Task: estimate the B2GP-PLYP-D3(BJ)//ωB97X-D3(BJ) result for gaseous Os(OH)2 (name: dihydroxoosmium) (remark: not checked against measurements; includes a large, rough spin-orbit shift; a ground state's spin is unsure).
Answer: vertical electron affinity 0.96 eV and adiabatic electron affinity (EA_a) 1.51 eV

Q: What does r²SCAN-D4//ωB97X-D3(BJ) give for the reaction Ni(CO)₂(PF₃)(g) + e⁻ → Ni(CO)(PF₃)⁺(g) + CO(g) + 2e⁻ (remark: not checked against measurements; the double hybrid and the other functionals disagree)?
A: The thermochemical threshold E_th(0 K) is 9.93 eV.

Q: What does HSE06 hybrid DFT give for Au_Si in 4H-SiC (at a hexagonal (h) Si lattice site, total spin moment 3 μB in the 0 charge state and 2 μB in the -1 charge state) (remark: such values missed their lab check)?
A: The photoluminescence linewidth at 0 K for recombination of a conduction-band electron with the defect in charge state 0 is 0.31 eV and the luminescence band width at 0 K for capture of a hole by the defect with charge -1 is 0.31 eV.

Q: What does r²SCAN+rVV10 give for the band of the bend of OH bonded to two Hf (mixed with the bend of OH bonded to three Hf; the 4th highest in wavenumber of 5 such; one mode per cell) at the reacting site after the step O-H* + HfCl4 → O-HfCl3* + HCl on OH-terminated monoclinic HfO₂(001) (7.6 bridging OH nm⁻²) (1.1 nm² supercell) (remark: such values missed their lab check in r2SCAN+rVV10; the product may have lower forms; less sure, as it couples to atoms that were held)?
A: The harmonic vibrational wavenumber ν̃ is 616 1/cm.

Q: What does r2SCAN meta-GGA give for a-In₂O₃ with interstitial H (mean of the values at the individual sites) (remark: a learned potential made the glass; probably too shallow; leaves out levels buried in the valence band, so may be too shallow)?
A: The filled H KS level vs. CBM, -1 charge state is -0.78 eV.

Task: estimate the ωB97M-V//ωB97X-D3(BJ) result for gaseous MoO2Br (name: bromodioxomolybdenum) (remark: not checked against measurements; a ground state's spin is unsure).
Answer: adiabatic electron affinity (EA_a) 2.66 eV and negative-ion vertical detachment energy 3.01 eV

Task: estimate the transition-state theory on r²SCAN+rVV10 result for the reaction N-H* + Hf(NEtMe)4 → N-Hf(NEtMe)3* + HNEtMe (first ligand exchange) on β-Si3N4(0001) with 6.0 NH2 and 6.0 NH per nm² (1.50 nm² cell) (remark: this method missed its lab check on barriers).
Answer: base-10 logarithm of the rate constant (s⁻¹) at 100 °C, with the adsorbed state as the initial state 1.5, base-10 logarithm of the rate constant (s⁻¹) at 200 °C, with the adsorbed state as the initial state 3.7, base-10 logarithm of the rate constant (s⁻¹) at 300 °C, with the adsorbed state as the initial state 5.2 and base-10 logarithm of the rate constant (s⁻¹) at 400 °C, with the adsorbed state as the initial state 6.2

Q: What does r²SCAN on r²SCAN+rVV10 geometries give for a C atom (in CO; bonded to O, and to 2 Si of the surface) of reacted CO (inserted into a surface Si-Si bond) on F/Si(100)-(2×1) (1 ML, one F per dimer atom) (surface coverage 0.85 nm⁻²) (remark: other products may be lower)?
A: The ground-state Bader charge of C is -0.18 e.